Relaxed structures from a DFT study of a Si dangling bond (backed by three Si, a centre of the Pb family) near the interface of SiO2 on Si0.75Ge0.25(110) strained to Si

They can include metastable forms and reference structures, such as a clean host or a free molecule. Learned potentials proposed many of the starting structures, and made any amorphous part.

A reaction's end (Ge24H7O74Si128, net moment 1 μB), relaxed in r2SCAN:
233
Lattice="10.8886 0 0 0 11.5491 0 -0.1192 0.8476 31.2664" pbc="T T T"
Si 1.515 4.058 0.537
Si 7.979 6.118 0.63
Si 1.521 7.858 0.554
Si 1.405 0.361 0.681
Si 7.975 2.193 0.663
Si 2.882 5.965 0.672
Si 6.686 0.254 0.845
Si 2.898 2.167 0.78
Si 6.71 4.155 0.831
Si 6.694 8.058 0.83
Si 8.081 9.947 0.795
Si 2.687 9.981 0.774
Si 9.496 2.244 2.495
Si 0.034 4.139 2.456
Si 9.508 6.05 2.462
Si 10.844 0.327 2.554
Ge 0.045 7.975 2.566
Si 9.536 9.922 2.618
Si 5.343 0.247 2.746
Si 4.027 6.041 2.711
Si 3.979 9.901 2.734
Si 4.051 2.187 2.788
Ge 5.418 4.127 2.803
Ge 5.389 7.994 2.788
Si 8.149 2.209 4.482
Si 1.29 4.172 4.492
Si 8.207 6.052 4.494
Si 1.236 0.281 4.556
Si 6.779 0.297 4.591
Ge 2.615 2.209 4.644
Si 2.673 6.054 4.607
Si 1.301 7.948 4.615
Ge 8.178 9.906 4.597
Si 6.852 4.143 4.668
Si 6.821 7.948 4.666
Ge 2.635 9.909 4.666
Si 5.458 0.264 6.546
Si 10.847 0.252 6.519
Ge 9.462 2.176 6.488
Ge -0.021 4.155 6.493
Si 4.078 6.05 6.51
Si 9.495 6.093 6.468
Ge 4.074 2.213 6.592
Si 5.464 4.152 6.56
Si 5.432 7.976 6.57
Si 10.86 7.984 6.551
Si 4.083 9.906 6.577
Si 9.508 9.895 6.575
Ge 8.121 6.065 8.426
Ge 1.341 0.271 8.479
Si 6.788 0.27 8.482
Si 2.699 2.224 8.533
Si 8.122 2.195 8.473
Si 1.332 4.111 8.48
Si 6.771 4.106 8.496
Ge 2.712 6.055 8.476
Si 1.333 8.001 8.48
Si 6.747 8.01 8.524
Si 2.735 9.879 8.51
Si 8.144 9.902 8.495
Si 9.485 2.19 10.398
Si -0.015 4.089 10.409
Si 4.073 6.088 10.431
Ge 9.54 6.064 10.402
Si 0.013 8.022 10.435
Si 9.509 9.903 10.414
Si -0.038 11.823 10.443
Ge 5.404 11.818 10.441
Si 4.009 2.204 10.467
Ge 5.413 4.128 10.461
Si 5.427 7.989 10.479
Si 4.033 9.866 10.476
Si 8.13 2.193 12.326
Si 2.676 2.188 12.398
Si 1.316 4.103 12.351
Si 6.779 4.096 12.416
Ge 2.674 6.066 12.354
Ge 8.133 6.054 12.389
Si 1.304 8.021 12.411
Si 6.742 7.994 12.436
Si 2.704 9.902 12.424
Ge 8.159 9.9 12.387
Si 1.341 11.807 12.365
Si 6.773 11.836 12.399
Si 4.053 2.171 14.308
Ge 9.517 2.217 14.259
Si 5.422 4.073 14.335
Si 0.005 4.152 14.297
Ge 4.097 6.067 14.333
Si 9.526 6.064 14.314
Si 5.416 11.825 14.323
Si -0.031 7.981 14.359
Si 5.423 8.034 14.396
Si 4.028 9.92 14.394
Si 9.483 9.866 14.377
Ge 0.014 11.782 14.355
Si 1.454 4.098 16.153
Ge 8.073 6.054 16.205
Si 2.775 2.166 16.266
Ge 8.196 2.192 16.277
Si 6.735 4.09 16.273
Si 2.726 6.034 16.265
Si 8.079 9.908 16.265
Si 1.35 11.847 16.345
Si 6.752 11.825 16.256
Ge 1.304 7.971 16.369
Si 6.689 8.02 16.39
Si 2.709 9.921 16.385
Si 0.179 4.192 18.064
Si 9.511 5.939 18.061
Si 4.109 2.178 18.22
Si 9.661 2.322 18.187
Si 5.437 4.108 18.243
Si 4.031 5.991 18.205
Si 9.411 9.965 18.176
Si 5.45 11.796 18.215
Si 10.665 7.97 18.26
Si -0.035 11.808 18.274
Si 5.291 7.943 18.37
Si 4.002 9.972 18.389
H 3.184 2.164 19.394
O 8.626 2.752 19.4
O 8.601 5.503 19.372
O 1.036 4.339 19.481
O 6.439 11.736 19.534
O 6.382 4.107 19.603
O 3.088 6.001 19.555
O 8.523 10.096 19.565
O 0.852 11.579 19.644
O 6.109 7.668 19.798
O 3.129 10.273 19.769
Si 7.96 4.128 19.949
Si 1.906 5.335 20.423
Si 0.28 7.919 20.543
Si 7.425 10.861 20.465
Si 1.776 10.645 20.597
O 1.007 6.538 21.023
O 1.084 9.247 21.017
H 9.845 7.958 21.194
Si 6.112 8.189 21.325
O 6.642 9.719 21.305
O 8.259 4.128 21.511
O 8.091 11.894 21.513
O 2.513 4.485 21.64
O 4.626 8.213 21.987
O 1.976 11.462 21.967
O 6.99 7.218 22.302
O 3.122 2.094 22.623
O 4.966 3.985 22.564
Si 3.37 3.69 22.726
Si 7.709 0.836 23.006
O 6.621 2.021 23.008
Si 8.727 4.601 22.962
O 9.189 6.162 23.023
Si 2.1 0.973 23.18
O 9.971 3.717 23.461
Si 8.105 7.278 23.496
O 0.723 1.691 23.644
Si 6.087 3.418 23.605
Si 4.439 8.334 23.594
O 8.414 8.873 23.674
O 9.046 1.266 23.776
O 7.372 4.378 23.847
O 7.015 11.169 23.778
O 3.194 9.271 23.968
Si 10.221 2.286 24.183
O 2.934 4.102 24.239
O 4.118 6.858 24.202
O 5.811 8.929 24.235
Si 7.217 9.719 24.413
O 2.68 11.758 24.491
H 0.361 9.188 24.872
O 0.78 10.051 24.852
O 5.319 3.266 25.035
Si 2.38 10.239 24.982
O 7.84 6.85 25.059
Si 3.872 3.81 25.536
Si 3.633 6.702 25.745
O 10.129 2.525 25.79
O 2.041 7.013 25.884
O 7.555 9.941 25.979
O 10.325 7.146 26.109
O 4 5.232 26.309
Si 8.839 6.48 26.284
H 6.582 0.719 26.439
O 9.093 4.884 26.35
O 3.176 2.701 26.459
O 2.871 9.968 26.511
O 4.444 7.835 26.555
Si 0.824 7.03 26.947
Si 9.48 3.433 26.962
Si 6.733 10.922 26.992
Si 4.086 9.233 27.287
O 5.298 10.268 27.267
O 8.144 2.808 27.646
O 8.184 7.078 27.633
O 1.448 1.253 27.849
Si 2.694 2.272 27.929
O 0.923 5.721 27.861
O 0.964 8.272 27.959
O 10.513 3.558 28.206
O 7.476 10.984 28.424
O 9.894 12.058 28.544
O 3.898 1.544 28.718
O 2.21 3.599 28.735
O 9.627 9.457 28.686
Si 0.828 4.436 28.816
O 3.85 8.777 28.83
Si 7.505 3.396 29.018
O 7.557 4.995 28.967
Si 7.507 6.589 29.008
Si 0.56 12.109 29
O 5.943 3.028 29.102
O 5.978 7.129 29.104
Si 0.277 9.164 29.101
Si 8.925 10.867 29.076
O 1.063 10.58 29.196
Si 4.875 2.096 29.876
Si 4.778 7.919 29.85
O 8.34 2.904 30.334
O 8.369 7.066 30.306
O 0.646 1.337 30.422
O 0.569 4.856 30.359
O 0.315 8.504 30.581
H 4.304 10.641 30.581
O 5.762 0.992 30.662
O 3.852 6.875 30.676
O 8.854 10.939 30.685
O 5.463 9.014 30.849
O 3.537 11.2 30.768
O 3.995 2.946 30.932
H 2.624 9.118 30.924
H 5.616 5.007 30.982

A reaction's end (Ge24H7O74Si128, net moment 1 μB), relaxed in r2SCAN:
233
Lattice="10.8886 0 0 0 11.5491 0 -0.1192 0.8476 31.2664" pbc="T T T"
Si 1.477 4.093 0.55
Si 7.933 2.163 0.633
Si 7.979 6.068 0.635
Si 1.421 7.858 0.647
Si 1.45 0.355 0.65
Si 2.855 6.016 0.676
Si 2.886 2.22 0.792
Si 6.678 4.136 0.829
Si 2.608 9.879 0.813
Si 8.062 9.929 0.799
Si 6.628 0.218 0.866
Si 6.721 8.014 0.86
Si 10.862 0.308 2.525
Si 9.464 2.201 2.471
Si -0.001 4.112 2.458
Si 9.486 6.019 2.474
Ge -0.003 7.953 2.579
Si 9.518 9.926 2.617
Si 4.016 6.043 2.708
Si 3.99 9.896 2.707
Si 5.335 0.255 2.786
Si 4.034 2.187 2.796
Ge 5.401 4.122 2.809
Ge 5.389 7.982 2.796
Si 1.225 0.276 4.543
Si 8.148 2.193 4.481
Si 1.272 4.16 4.493
Si 8.191 6.044 4.509
Si 6.777 0.29 4.621
Si 2.657 6.042 4.606
Si 1.287 7.935 4.613
Ge 2.624 9.9 4.645
Ge 8.171 9.899 4.608
Ge 2.602 2.2 4.655
Si 6.848 4.131 4.668
Si 6.812 7.94 4.681
Si 10.845 0.244 6.517
Ge 9.465 2.175 6.492
Ge -0.024 4.157 6.503
Si 4.075 6.043 6.502
Si 9.488 6.089 6.472
Si 5.45 0.256 6.567
Ge 4.074 2.212 6.598
Si 5.464 4.149 6.563
Si 5.424 7.971 6.578
Si 10.857 7.977 6.552
Si 4.077 9.901 6.572
Si 9.507 9.889 6.585
Ge 8.118 6.066 8.432
Ge 1.338 0.272 8.478
Si 6.788 0.268 8.494
Si 2.697 2.223 8.539
Si 8.121 2.193 8.48
Si 1.331 4.11 8.482
Si 6.771 4.106 8.495
Ge 2.711 6.055 8.474
Si 1.332 8.004 8.478
Si 6.744 8.014 8.527
Si 2.732 9.88 8.507
Si 8.143 9.901 8.503
Si 9.49 2.191 10.398
Si -0.012 4.088 10.414
Si 4.076 6.092 10.434
Ge 9.547 6.068 10.408
Si 0.019 8.024 10.438
Si 9.516 9.904 10.415
Si -0.033 11.826 10.445
Ge 5.405 11.819 10.448
Si 4.011 2.205 10.468
Ge 5.413 4.128 10.461
Si 5.427 7.992 10.482
Si 4.033 9.866 10.468
Si 8.135 2.197 12.327
Si 2.679 2.192 12.399
Si 1.32 4.109 12.354
Si 6.784 4.1 12.415
Ge 2.678 6.07 12.357
Ge 8.136 6.059 12.393
Si 1.308 8.024 12.41
Si 6.744 7.997 12.436
Si 2.709 9.903 12.421
Ge 8.163 9.903 12.389
Si 1.346 11.81 12.365
Si 6.777 11.841 12.404
Si 4.06 2.178 14.31
Ge 9.524 2.222 14.26
Si 5.429 4.079 14.334
Si 0.011 4.158 14.3
Ge 4.104 6.073 14.333
Si 9.532 6.069 14.314
Si 5.421 11.831 14.328
Si -0.026 7.987 14.357
Si 5.428 8.042 14.397
Si 4.032 9.927 14.393
Si 9.488 9.873 14.377
Ge 0.02 11.785 14.357
Si 1.459 4.105 16.156
Ge 8.083 6.062 16.208
Si 2.779 2.173 16.269
Ge 8.204 2.198 16.279
Si 6.745 4.098 16.271
Si 2.731 6.04 16.267
Si 8.085 9.915 16.266
Si 6.758 11.832 16.261
Si 1.354 11.854 16.348
Ge 1.311 7.979 16.367
Si 6.698 8.027 16.392
Si 2.713 9.93 16.382
Si 0.189 4.199 18.07
Si 9.521 5.947 18.064
Si 4.114 2.187 18.22
Si 9.668 2.33 18.187
Si 5.444 4.116 18.238
Si 4.036 5.998 18.204
Si 9.416 9.972 18.175
Si 5.452 11.803 18.215
Si 10.674 7.979 18.259
Si -0.03 11.817 18.276
Si 5.292 7.952 18.363
Si 4.003 9.978 18.382
H 3.196 2.176 19.4
O 8.634 2.758 19.405
O 8.61 5.513 19.379
O 1.044 4.346 19.494
O 6.433 11.739 19.545
O 6.387 4.117 19.603
O 3.106 6.004 19.566
O 8.523 10.097 19.567
O 0.854 11.589 19.653
O 6.096 7.682 19.805
O 3.132 10.27 19.77
Si 7.966 4.135 19.942
Si 1.914 5.348 20.426
Si 0.284 7.93 20.538
Si 7.427 10.864 20.463
Si 1.78 10.649 20.593
O 1.017 6.553 21.027
O 1.082 9.258 21.031
H 9.852 7.964 21.197
Si 6.108 8.203 21.326
O 6.651 9.727 21.322
O 8.259 4.135 21.51
O 8.099 11.895 21.513
O 2.518 4.511 21.662
O 4.631 8.234 22.014
O 1.994 11.462 21.969
O 6.98 7.225 22.307
O 3.137 2.109 22.609
O 4.978 4.003 22.577
Si 3.382 3.704 22.727
Si 7.719 0.846 22.999
O 6.623 2.024 23.008
Si 8.74 4.609 22.952
O 9.193 6.173 23.026
Si 2.116 0.987 23.164
O 9.994 3.735 23.449
Si 8.101 7.283 23.488
O 0.738 1.7 23.636
Si 6.105 3.426 23.603
Si 4.458 8.352 23.617
O 8.424 8.876 23.671
O 9.057 1.288 23.765
O 7.039 11.184 23.796
O 7.395 4.376 23.851
O 3.202 9.274 24.003
Si 10.237 2.302 24.165
O 4.154 6.88 24.245
O 2.951 4.091 24.254
O 5.819 8.955 24.274
Si 7.239 9.73 24.416
O 2.703 11.785 24.485
H 0.4 9.215 24.693
O 0.792 10.071 24.876
O 5.35 3.278 25.043
O 7.815 6.857 25.049
Si 2.391 10.275 24.982
Si 3.9 3.808 25.542
O 10.147 2.54 25.777
Si 3.614 6.693 25.761
O 2.012 6.963 25.839
O 7.6 9.943 25.982
O 10.292 7.159 26.097
O 9.075 4.886 26.33
O 4.004 5.229 26.325
Si 8.813 6.481 26.27
H 6.629 0.72 26.47
O 3.242 2.688 26.485
O 2.883 10.037 26.523
O 4.355 7.822 26.65
Si 9.478 3.441 26.939
Si 0.803 7.044 26.908
Si 6.772 10.912 26.994
O 5.327 10.259 27.235
Si 4.08 9.274 27.286
O 8.149 2.792 27.621
O 8.155 7.053 27.628
O 1.402 1.297 27.797
Si 2.654 2.302 27.923
O 0.873 5.775 27.88
O 1.006 8.32 27.869
O 10.489 3.587 28.199
O 7.48 10.941 28.448
O 9.883 12.045 28.552
O 2.182 3.648 28.695
O 9.668 9.448 28.693
O 3.784 1.544 28.81
Si 0.796 4.475 28.813
O 7.448 4.956 28.926
O 3.869 8.926 28.891
Si 7.514 3.359 29
Si 7.454 6.554 28.985
O 5.919 7.107 29.042
Si 0.336 9.181 29.043
Si 0.555 12.128 28.966
O 5.982 2.868 29.119
O 1.113 10.607 29.131
Si 8.935 10.84 29.094
Si 4.802 2.142 29.909
Si 4.79 7.924 29.851
H 3.556 10.142 29.921
O 8.358 2.906 30.317
O 8.313 7.018 30.286
O 0.688 1.339 30.388
O 0.546 4.869 30.36
O 0.465 8.495 30.497
O 3.76 6.951 30.621
O 3.531 10.83 30.646
O 8.86 10.914 30.698
H 4.408 11.34 30.709
O 5.449 0.902 30.78
O 3.982 3.089 30.914
O 5.53 8.951 30.85
H 5.593 5.042 30.97

A reaction's end (Ge24H7O74Si128, net moment 1 μB), relaxed in r2SCAN:
233
Lattice="10.8886 0 0 0 11.5491 0 -0.1192 0.8476 31.2664" pbc="T T T"
Si 1.508 4.105 0.544
Si 7.955 2.188 0.644
Si 7.98 6.095 0.63
Si 1.41 0.361 0.659
Si 2.853 6.052 0.669
Si 1.417 7.892 0.658
Si 2.6 9.916 0.687
Si 2.88 2.2 0.778
Si 6.692 4.154 0.83
Si 8.055 9.952 0.823
Si 6.655 0.263 0.879
Si 6.717 8.032 0.859
H 4.837 9.884 1.171
Si 10.848 0.334 2.541
Si 9.485 2.244 2.483
Si 0.029 4.139 2.467
Si 9.491 6.03 2.476
Si 4.075 9.922 2.547
Ge -0.001 7.96 2.59
Si 9.529 9.935 2.629
Si 4.017 6.052 2.709
Si 5.361 0.312 2.805
Si 4.035 2.214 2.79
Ge 5.408 4.141 2.803
Ge 5.418 7.958 2.828
Si 1.251 0.284 4.534
Si 8.155 2.221 4.484
Si 1.285 4.175 4.503
Si 8.205 6.047 4.508
Si 6.787 0.314 4.638
Si 2.671 6.054 4.609
Si 1.309 7.954 4.607
Ge 2.661 9.909 4.611
Ge 8.175 9.917 4.609
Ge 2.614 2.219 4.653
Si 6.843 4.147 4.67
Si 6.834 7.947 4.704
Si -0.022 0.247 6.506
Ge 9.477 2.178 6.485
Ge -0.016 4.16 6.507
Si 4.079 6.055 6.514
Si 9.505 6.099 6.475
Si 5.458 0.27 6.573
Ge 4.074 2.217 6.6
Si 5.463 4.156 6.567
Si -0.017 7.994 6.55
Si 5.435 7.979 6.588
Si 4.087 9.909 6.554
Si 9.514 9.9 6.579
Ge 8.127 6.072 8.43
Ge 1.347 0.274 8.476
Si 6.793 0.273 8.499
Si 2.702 2.228 8.54
Si 8.132 2.195 8.472
Si 1.337 4.115 8.49
Si 6.78 4.11 8.496
Ge 2.716 6.06 8.481
Si 1.339 8.007 8.482
Si 6.753 8.015 8.537
Si 2.741 9.883 8.497
Si 8.151 9.907 8.501
Si 9.491 2.193 10.399
Si -0.011 4.092 10.416
Si 4.08 6.092 10.434
Ge 9.545 6.069 10.406
Si 0.019 8.026 10.437
Si 9.515 9.907 10.419
Si -0.032 11.826 10.443
Si 4.016 2.208 10.472
Ge 5.421 4.13 10.462
Si 5.432 7.994 10.487
Si 4.037 9.869 10.471
Ge 5.409 11.82 10.453
Si 8.135 2.196 12.328
Si 2.682 2.192 12.401
Si 1.321 4.106 12.357
Si 6.785 4.099 12.418
Ge 2.68 6.069 12.357
Ge 8.137 6.058 12.393
Si 1.311 8.024 12.412
Si 6.747 7.997 12.442
Si 2.71 9.905 12.421
Ge 8.165 9.904 12.392
Si 1.346 11.81 12.364
Si 6.778 11.838 12.409
Si 4.058 2.175 14.311
Ge 9.521 2.22 14.26
Si 5.427 4.076 14.336
Si 0.01 4.155 14.301
Ge 4.102 6.069 14.335
Si 9.531 6.067 14.317
Si 5.42 11.828 14.33
Si -0.026 7.984 14.361
Si 5.427 8.037 14.399
Si 4.032 9.923 14.394
Si 9.489 9.869 14.38
Ge 0.019 11.785 14.354
Si 1.458 4.1 16.158
Ge 8.078 6.056 16.208
Si 2.779 2.169 16.269
Ge 8.201 2.195 16.278
Si 6.74 4.093 16.274
Si 2.729 6.036 16.268
Si 8.082 9.911 16.266
Si 1.355 11.85 16.344
Si 6.756 11.829 16.262
Ge 1.309 7.974 16.37
Si 6.694 8.022 16.391
Si 2.713 9.924 16.385
Si 0.185 4.194 18.071
Si 9.516 5.94 18.065
Si 4.113 2.181 18.223
Si 9.665 2.325 18.188
Si 5.441 4.11 18.245
Si 4.034 5.993 18.207
Si 9.414 9.968 18.176
Si 5.455 11.798 18.221
Si 10.668 7.973 18.259
Si -0.032 11.811 18.271
Si 5.293 7.946 18.367
Si 4.005 9.974 18.39
H 3.188 2.168 19.397
O 8.627 2.752 19.399
O 8.605 5.504 19.376
O 1.042 4.34 19.489
O 6.442 11.739 19.541
O 6.385 4.11 19.605
O 3.094 6.003 19.559
O 8.529 10.101 19.566
O 0.856 11.582 19.64
O 6.115 7.672 19.792
O 3.129 10.271 19.768
Si 7.963 4.128 19.95
Si 1.91 5.34 20.428
Si 0.28 7.922 20.541
Si 7.43 10.862 20.469
Si 1.776 10.646 20.594
O 1.009 6.544 21.023
O 1.08 9.251 21.017
H 9.844 7.958 21.19
Si 6.117 8.189 21.32
O 6.649 9.717 21.306
O 8.263 4.123 21.512
O 8.098 11.893 21.519
O 2.517 4.502 21.655
O 4.632 8.212 21.983
O 1.975 11.463 21.964
O 6.993 7.212 22.292
O 3.116 2.1 22.606
O 4.967 3.984 22.573
Si 3.371 3.692 22.731
Si 7.712 0.833 23.011
O 6.621 2.016 23.012
Si 8.73 4.597 22.963
O 9.191 6.157 23.024
Si 2.099 0.978 23.172
O 9.975 3.715 23.462
Si 8.105 7.274 23.488
O 0.723 1.69 23.648
Si 6.09 3.414 23.609
Si 4.447 8.331 23.589
O 8.422 8.868 23.659
O 9.046 1.267 23.786
O 7.376 4.373 23.848
O 7.018 11.164 23.781
O 3.205 9.275 23.961
Si 10.222 2.286 24.188
O 4.114 6.856 24.193
O 5.821 8.92 24.232
O 2.936 4.082 24.251
Si 7.228 9.711 24.407
O 2.691 11.767 24.48
H 0.363 9.201 24.821
O 0.784 10.063 24.821
O 5.328 3.262 25.042
O 7.825 6.853 25.049
Si 2.384 10.248 24.964
Si 3.882 3.803 25.546
Si 3.623 6.695 25.734
O 10.133 2.533 25.795
O 2.027 6.989 25.863
O 7.587 9.928 25.97
O 10.304 7.152 26.094
O 9.079 4.886 26.336
O 4.003 5.233 26.307
Si 8.82 6.482 26.277
H 6.667 0.725 26.449
O 3.206 2.697 26.489
O 4.424 7.834 26.544
O 2.86 9.978 26.496
Si 0.808 7.041 26.923
Si 9.467 3.442 26.959
Si 6.761 10.914 26.976
Si 4.096 9.25 27.247
O 5.297 10.293 27.164
O 8.132 2.805 27.629
O 8.165 7.064 27.631
O 1.388 1.304 27.822
Si 2.658 2.294 27.942
O 0.886 5.76 27.877
O 0.965 8.312 27.896
O 10.484 3.587 28.215
O 7.451 10.924 28.437
O 9.845 12.051 28.55
O 2.182 3.636 28.722
O 9.631 9.45 28.717
O 3.802 1.526 28.786
Si 0.799 4.469 28.824
O 3.87 8.851 28.807
O 7.457 4.976 28.93
Si 7.47 3.377 28.998
Si 7.455 6.573 28.991
Si 0.513 12.146 28.976
O 5.927 2.931 29.082
O 5.93 7.127 29.064
Si 0.298 9.181 29.063
O 1.065 10.617 29.125
Si 8.898 10.847 29.099
Si 4.78 7.973 29.838
H 3.011 10.601 29.786
Si 4.824 2.089 29.906
O 8.322 2.92 30.314
O 8.332 7.024 30.291
O 0.626 1.355 30.403
O 0.552 4.882 30.37
O 0.432 8.507 30.524
O 3.771 6.987 30.64
O 3.415 10.905 30.605
O 8.826 10.937 30.705
O 5.624 0.984 30.764
O 3.97 3.022 30.916
O 5.543 8.96 30.857
H 5.592 5.035 30.984

A reaction's end (Ge24H7O74Si128, net moment 1 μB), relaxed in r2SCAN:
233
Lattice="10.8886 0 0 0 11.5491 0 -0.1192 0.8476 31.2664" pbc="T T T"
Si 1.518 4.041 0.53
Si 7.963 6.11 0.632
Si 1.376 7.835 0.603
Si 1.459 0.273 0.676
Si 7.971 2.18 0.662
Si 2.835 6.004 0.662
Si 2.777 9.798 0.697
Si 6.674 0.244 0.841
Si 2.895 2.136 0.778
Si 6.7 4.147 0.825
Si 6.696 8.059 0.825
H 3.565 8.412 0.76
Si 8.081 9.943 0.795
Si 10.866 0.295 2.54
Si 9.506 2.216 2.485
Si 0.033 4.12 2.45
Si 9.489 6.016 2.468
Ge -0.001 7.951 2.593
Si 9.523 9.916 2.626
Si 4.005 6.077 2.701
Si 3.982 9.945 2.75
Si 5.347 0.277 2.755
Si 4.045 2.206 2.784
Ge 5.396 4.155 2.79
Ge 5.378 8.027 2.785
Si 8.149 2.205 4.472
Si 1.284 4.168 4.489
Si 8.195 6.04 4.498
Si 1.227 0.282 4.559
Si 6.777 0.297 4.6
Ge 2.611 2.207 4.642
Si 2.666 6.052 4.607
Si 1.298 7.947 4.619
Ge 8.166 9.903 4.602
Si 6.837 4.137 4.654
Si 6.816 7.94 4.657
Ge 2.626 9.916 4.674
Si 5.45 0.263 6.548
Si 10.836 0.255 6.518
Ge 9.453 2.18 6.486
Ge -0.026 4.155 6.492
Si 4.073 6.048 6.508
Si 9.49 6.09 6.468
Ge 4.066 2.211 6.591
Si 5.457 4.148 6.555
Si 5.428 7.972 6.563
Si 10.851 7.985 6.551
Si 4.078 9.902 6.58
Si 9.501 9.896 6.576
Ge 8.115 6.064 8.424
Ge 1.334 0.27 8.476
Si 6.781 0.27 8.482
Si 2.692 2.222 8.532
Si 8.114 2.195 8.471
Si 1.327 4.11 8.478
Si 6.763 4.106 8.492
Ge 2.706 6.054 8.473
Si 1.327 8 8.478
Si 6.741 8.009 8.519
Si 2.729 9.877 8.512
Si 8.136 9.902 8.494
Si 9.479 2.19 10.394
Si -0.022 4.088 10.406
Si 4.066 6.088 10.428
Ge 9.533 6.064 10.399
Si 0.006 8.021 10.432
Si 9.503 9.902 10.412
Ge 5.397 11.817 10.44
Si 10.844 11.822 10.441
Si 4.003 2.204 10.465
Ge 5.406 4.128 10.458
Si 5.42 7.989 10.475
Si 4.026 9.866 10.476
Si 8.123 2.193 12.322
Si 1.309 4.103 12.347
Si 2.669 2.189 12.395
Si 6.772 4.095 12.412
Ge 2.667 6.066 12.35
Ge 8.125 6.054 12.386
Si 1.297 8.021 12.408
Si 6.735 7.994 12.432
Si 2.697 9.902 12.422
Ge 8.152 9.9 12.384
Si 1.334 11.807 12.362
Si 6.766 11.836 12.397
Si 4.046 2.171 14.305
Ge 9.509 2.217 14.254
Si 5.415 4.073 14.331
Si -0.002 4.152 14.292
Ge 4.091 6.067 14.327
Si 9.519 6.064 14.31
Si 5.409 11.825 14.32
Si -0.038 7.981 14.356
Si 5.416 8.034 14.391
Si 4.021 9.92 14.391
Si 9.477 9.867 14.372
Ge 0.006 11.782 14.351
Si 1.447 4.098 16.147
Ge 8.065 6.055 16.2
Si 2.768 2.167 16.263
Ge 8.188 2.192 16.272
Si 6.727 4.091 16.27
Si 2.719 6.034 16.258
Si 8.072 9.909 16.259
Si 1.343 11.847 16.341
Si 6.745 11.826 16.252
Ge 1.298 7.971 16.364
Si 6.683 8.021 16.385
Si 2.702 9.921 16.38
Si 0.171 4.193 18.056
Si 9.504 5.94 18.055
Si 4.102 2.179 18.217
Si 9.653 2.322 18.18
Si 5.429 4.11 18.242
Si 4.023 5.994 18.198
Si 9.405 9.964 18.168
Si 5.443 11.797 18.211
Si 10.659 7.97 18.255
Si -0.043 11.808 18.269
Si 5.283 7.945 18.364
Si 3.994 9.973 18.384
H 3.177 2.164 19.391
O 8.616 2.752 19.391
O 8.593 5.505 19.367
O 1.029 4.34 19.473
O 3.074 6.013 19.543
O 6.432 11.736 19.53
O 6.375 4.11 19.601
O 8.514 10.092 19.556
O 0.844 11.579 19.64
O 6.096 7.67 19.795
O 3.12 10.273 19.763
Si 7.955 4.128 19.943
Si 1.897 5.34 20.412
Si 0.271 7.92 20.538
Si 7.42 10.859 20.458
Si 1.768 10.645 20.592
O 0.996 6.538 21.018
O 1.076 9.248 21.013
H 9.836 7.96 21.189
Si 6.101 8.193 21.321
O 6.638 9.72 21.302
O 8.263 4.125 21.503
O 8.092 11.89 21.503
O 2.513 4.489 21.625
O 4.616 8.226 21.986
O 1.971 11.462 21.961
O 6.974 7.219 22.3
O 4.965 3.984 22.548
O 3.118 2.098 22.606
Si 3.369 3.693 22.709
Si 7.708 0.835 22.994
O 6.615 2.016 22.991
Si 8.724 4.6 22.956
O 9.176 6.163 23.019
Si 2.098 0.977 23.17
O 9.972 3.723 23.459
Si 8.088 7.274 23.494
O 0.722 1.694 23.637
Si 6.082 3.412 23.59
Si 4.434 8.341 23.593
O 8.405 8.867 23.678
O 9.044 1.273 23.761
O 7.368 4.369 23.837
O 7.019 11.17 23.774
O 3.183 9.271 23.971
Si 10.219 2.288 24.175
O 2.932 4.109 24.221
O 4.122 6.862 24.196
O 5.801 8.941 24.238
Si 7.212 9.722 24.414
O 2.685 11.766 24.48
H 0.357 9.207 24.855
O 0.777 10.07 24.853
O 5.313 3.258 25.018
Si 2.378 10.253 24.979
O 7.81 6.837 25.052
Si 3.868 3.81 25.518
Si 3.62 6.695 25.731
O 10.124 2.519 25.783
O 2.02 6.974 25.842
O 7.553 9.946 25.978
O 10.299 7.118 26.08
O 9.064 4.867 26.344
O 4.002 5.229 26.295
Si 8.811 6.463 26.274
O 3.162 2.704 26.437
H 6.554 12.262 26.437
O 2.873 9.992 26.508
O 4.402 7.833 26.561
Si 0.805 7.011 26.906
Si 9.473 3.422 26.957
Si 6.727 10.921 26.994
Si 4.07 9.237 27.291
O 5.303 10.247 27.281
O 8.164 7.066 27.625
O 8.146 2.788 27.651
O 1.45 1.263 27.844
Si 2.695 2.283 27.914
O 0.905 5.73 27.86
O 0.951 8.28 27.878
O 10.511 3.557 28.194
O 7.48 11.002 28.421
O 9.901 12.06 28.553
O 3.913 1.565 28.689
O 2.211 3.612 28.717
O 9.62 9.457 28.667
Si 0.823 4.438 28.806
O 3.834 8.795 28.84
Si 7.519 3.383 29.026
O 7.577 4.982 28.972
Si 7.483 6.576 29
Si 0.28 9.16 29.034
Si 0.574 12.096 28.988
O 5.96 3.018 29.126
O 5.937 7.075 29.075
O 1.072 10.562 29.13
Si 8.927 10.869 29.073
Si 4.783 7.926 29.836
Si 4.869 2.095 29.874
O 8.356 2.893 30.34
O 8.33 7.079 30.3
H 4.214 10.699 30.334
O 0.675 1.279 30.432
O 0.565 4.842 30.353
O 0.365 8.468 30.498
O 3.436 11.195 30.616
O 5.717 0.969 30.675
O 3.819 6.939 30.683
O 8.858 10.922 30.685
O 5.557 9.007 30.775
O 3.986 2.95 30.921
H 5.609 5.004 30.972
